With r²SCAN+rVV10, we obtain for monoclinic (P21/c) ZrO2 with Bi on 18.8% of the cation sites and compensating vacancies on 4.69% of the O sites (stress-free, one quasi-random Zr26Bi6O61 cell) a mean Bi charge state from Bader partitioning, positive for electron loss of 1.95 e, a mean Zr charge state from Bader partitioning, positive for electron loss of 2.67 e and a mean O charge state from Bader partitioning, positive for electron loss of -1.33 e.